Simulation summary

Formula; Case; Method; Remark; Iridium 4f7/2 electron binding energy below the Fermi level after calibration against a single experimental peak [eV]; Ir 4f7/2 chemical shift referenced to the substrate's own Ir 4f7/2 line [eV]; Ir 4f7/2 BE shift from the substrate line (initial-state part only) [eV]; Final-state contribution to the Ir 4f7/2 core-level shift relative to the substrate peak [eV]
Ir(111) (clean surface); "surface Ir atom (bonded to 9 Ir, and to S of the adsorbate; 0.1 Å above the adsorbate-free surface's top heavy atom) beside intact adsorbed BuSH, at a coverage of 0.98/nm²"; r2SCAN ΔSCF on r2SCAN+rVV10 geometries; its lab check passed, but had no case like this; 60.69; -0.12; -0.29; 0.17